DFT results

## trigonal HfMoCN (space group P3m1, No. 156)
PET-MAD-S 1.6 (machine-learned potential) results
elastic tensor component C44: 138.0 GPa

## tetragonal SrBaH4 (space group P4/mmm, No. 123)
MACE-MPA-0 (machine-learned potential) results
elastic tensor component C44: 24.00 GPa